First-principles data

Q: What does unimolecular rate theory on PBE0-D3(BJ) give for gaseous SiI2 (10 Pa in 100 Pa of N2) (remark: the same calculation in ωB97M-V missed its lab check on main-group rates)?
A: The upper bound on the total one-step unimolecular decomposition rate constant, as log10(k/s⁻¹), at 100 °C is -27.9, the upper bound on the total one-step unimolecular decomposition rate constant, as log10(k/s⁻¹), at 200 °C is -20.0, the upper bound on the total one-step unimolecular decomposition rate constant, as log10(k/s⁻¹), at 300 °C is -14.9 and the upper bound on the total one-step unimolecular decomposition rate constant, as log10(k/s⁻¹), at 400 °C is -11.4.

Q: What does unimolecular rate theory on r²SCAN-D4//PBE0-D3(BJ) give for gaseous ZrF4 (10 Pa in 100 Pa of N2) (remark: the same calculation in ωB97M-V missed its lab check on main-group rates; faster routes may be missing)?
A: The upper bound on the total one-step unimolecular decomposition rate constant, as log10(k/s⁻¹), at 100 °C is -74.4, the upper bound on the total one-step unimolecular decomposition rate constant, as log10(k/s⁻¹), at 200 °C is -54.3, the upper bound on the total one-step unimolecular decomposition rate constant, as log10(k/s⁻¹), at 300 °C is -41.8 and the upper bound on the total one-step unimolecular decomposition rate constant, as log10(k/s⁻¹), at 400 °C is -33.2.

Q: What does unimolecular rate theory on ωB97M-V//PBE0-D3(BJ) give for gaseous SiClF3 (10 Pa in 100 Pa of N2) (remark: this method missed its lab check on main-group rates)?
A: The upper bound on the total one-step unimolecular decomposition rate constant, as log10(k/s⁻¹), at 100 °C is -52.6, the upper bound on the total one-step unimolecular decomposition rate constant, as log10(k/s⁻¹), at 200 °C is -38.1, the upper bound on the total one-step unimolecular decomposition rate constant, as log10(k/s⁻¹), at 300 °C is -28.8 and the upper bound on the total one-step unimolecular decomposition rate constant, as log10(k/s⁻¹), at 400 °C is -22.4.

Task: estimate the unimolecular rate theory on ωB97M-V//PBE0-D3(BJ) result for gaseous ZrCl4 (10 Pa in 100 Pa of N2) (remark: this method missed its lab check on main-group rates).
Answer: upper bound on the total one-step unimolecular decomposition rate constant, as log10(k/s⁻¹), at 100 °C -48.9, upper bound on the total one-step unimolecular decomposition rate constant, as log10(k/s⁻¹), at 200 °C -35.0, upper bound on the total one-step unimolecular decomposition rate constant, as log10(k/s⁻¹), at 300 °C -26.0 and upper bound on the total one-step unimolecular decomposition rate constant, as log10(k/s⁻¹), at 400 °C -19.9

Q: What does unimolecular rate theory on ωB97M-V//PBE0-D3(BJ) give for gaseous TaI4 (10 Pa in 100 Pa of N2) (remark: this method missed its lab check on main-group rates)?
A: The upper bound on the total one-step unimolecular decomposition rate constant, as log10(k/s⁻¹), at 100 °C is -22.1, the upper bound on the total one-step unimolecular decomposition rate constant, as log10(k/s⁻¹), at 200 °C is -14.4, the upper bound on the total one-step unimolecular decomposition rate constant, as log10(k/s⁻¹), at 300 °C is -9.5, the upper bound on the total one-step unimolecular decomposition rate constant, as log10(k/s⁻¹), at 400 °C is -6.2 and the temperature at which the upper bound on the total single-step unimolecular decomposition rate constant reaches 0.01 s⁻¹ is 605 °C.

Q: What does unimolecular rate theory on CCSD(T)//PBE0-D3(BJ) give for gaseous CH3I (10 Pa in 100 Pa of N2) (remark: the same calculation in ωB97M-V missed its lab check on main-group rates)?
A: The upper bound on the total one-step unimolecular decomposition rate constant, as log10(k/s⁻¹), at 100 °C is -20.0, the upper bound on the total one-step unimolecular decomposition rate constant, as log10(k/s⁻¹), at 200 °C is -13.4, the upper bound on the total one-step unimolecular decomposition rate constant, as log10(k/s⁻¹), at 300 °C is -9.1, the upper bound on the total one-step unimolecular decomposition rate constant, as log10(k/s⁻¹), at 400 °C is -6.1 and the temperature at which the upper bound on the total single-step unimolecular decomposition rate constant reaches 0.01 s⁻¹ is 620 °C.

Task: estimate the unimolecular rate theory on ωB97M(2)//PBE0-D3(BJ) result for gaseous SiH3OCH(CH2N(CH3)2)(CH3) (10 Pa in 100 Pa of N2) (remark: the same calculation in ωB97M-V missed its lab check on main-group rates; faster routes may be missing).
Answer: upper bound on the total one-step unimolecular decomposition rate constant, as log10(k/s⁻¹), at 100 °C -23.3, upper bound on the total one-step unimolecular decomposition rate constant, as log10(k/s⁻¹), at 200 °C -15.3, upper bound on the total one-step unimolecular decomposition rate constant, as log10(k/s⁻¹), at 300 °C -9.1, upper bound on the total one-step unimolecular decomposition rate constant, as log10(k/s⁻¹), at 400 °C -4.6 and temperature at which the upper bound on the total single-step unimolecular decomposition rate constant reaches 0.01 s⁻¹ 470 °C

Task: estimate the unimolecular rate theory on ωB97M(2)//PBE0-D3(BJ) result for gaseous N(CH3)3 (10 Pa in 100 Pa of N2) (remark: the same calculation in ωB97M-V missed its lab check on main-group rates).
Answer: upper bound on the total one-step unimolecular decomposition rate constant, as log10(k/s⁻¹), at 100 °C -27.0, upper bound on the total one-step unimolecular decomposition rate constant, as log10(k/s⁻¹), at 200 °C -17.1, upper bound on the total one-step unimolecular decomposition rate constant, as log10(k/s⁻¹), at 300 °C -10.7, upper bound on the total one-step unimolecular decomposition rate constant, as log10(k/s⁻¹), at 400 °C -6.2 and temperature at which the upper bound on the total single-step unimolecular decomposition rate constant reaches 0.01 s⁻¹ 540 °C

Q: What does unimolecular rate theory on PBE0-D3(BJ) give for gaseous RuF4 (10 Pa in 100 Pa of N2) (remark: the same calculation in ωB97M-V missed its lab check on main-group rates)?
A: The upper bound on the total one-step unimolecular decomposition rate constant, as log10(k/s⁻¹), at 100 °C is -31.2, the upper bound on the total one-step unimolecular decomposition rate constant, as log10(k/s⁻¹), at 200 °C is -21.5, the upper bound on the total one-step unimolecular decomposition rate constant, as log10(k/s⁻¹), at 300 °C is -15.3 and the upper bound on the total one-step unimolecular decomposition rate constant, as log10(k/s⁻¹), at 400 °C is -11.1.

Task: estimate the unimolecular rate theory on CCSD(T)//PBE0-D3(BJ) result for gaseous Si(CH3)3(N(C(CH3)(NCH3))(CH3)) (10 Pa in 100 Pa of N2) (remark: the same calculation in ωB97M-V missed its lab check on main-group rates; faster routes may be missing).
Answer: upper bound on the total one-step unimolecular decomposition rate constant, as log10(k/s⁻¹), at 100 °C -25.0, upper bound on the total one-step unimolecular decomposition rate constant, as log10(k/s⁻¹), at 200 °C -16.1, upper bound on the total one-step unimolecular decomposition rate constant, as log10(k/s⁻¹), at 300 °C -9.9, upper bound on the total one-step unimolecular decomposition rate constant, as log10(k/s⁻¹), at 400 °C -5.6 and temperature at which the upper bound on the total single-step unimolecular decomposition rate constant reaches 0.01 s⁻¹ 510 °C

Task: estimate the unimolecular rate theory on ωB97M(2)//PBE0-D3(BJ) result for gaseous CF2CO (10 Pa in 100 Pa of N2) (remark: the same calculation in ωB97M-V missed its lab check on main-group rates; faster routes may be missing).
Answer: upper bound on the total one-step unimolecular decomposition rate constant, as log10(k/s⁻¹), at 100 °C 7.0, upper bound on the total one-step unimolecular decomposition rate constant, as log10(k/s⁻¹), at 200 °C 6.9, upper bound on the total one-step unimolecular decomposition rate constant, as log10(k/s⁻¹), at 300 °C 6.9 and upper bound on the total one-step unimolecular decomposition rate constant, as log10(k/s⁻¹), at 400 °C 6.8

Q: What does unimolecular rate theory on CCSD(T)//PBE0-D3(BJ) give for gaseous AlCp (10 Pa in 100 Pa of N2) (remark: the same calculation in ωB97M-V missed its lab check on main-group rates)?
A: The upper bound on the total one-step unimolecular decomposition rate constant, as log10(k/s⁻¹), at 100 °C is -36.0, the upper bound on the total one-step unimolecular decomposition rate constant, as log10(k/s⁻¹), at 200 °C is -24.6, the upper bound on the total one-step unimolecular decomposition rate constant, as log10(k/s⁻¹), at 300 °C is -17.2, the upper bound on the total one-step unimolecular decomposition rate constant, as log10(k/s⁻¹), at 400 °C is -12.0 and the temperature at which the upper bound on the total single-step unimolecular decomposition rate constant reaches 0.01 s⁻¹ is 740 °C.